{"formula": "interstitial O near the interface of amorphous Al2O3 on amorphous InGa3Zn2O8", "case": "1.9 Å into the amorphous InGa3Zn2O8 from interface 1, bonded to 2 Ga + 1 Zn at charge +1, bonded to 1 Ga + 1 In + 1 Zn at charge -2", "xc": "r2SCAN meta-GGA", "remark": "one site in one model; a metastable level in HSE06; the glass itself may hold the carrier; includes a wider rearrangement of the stack; the defect moves or rebonds away from this site; not converged with the cell's size; its depth differs with its charge; the same calculation in HSE06 missed its lab check", "-1/-2 CTL referenced to the VBM of amorphous InGa3Zn2O8 [eV]": 0.39}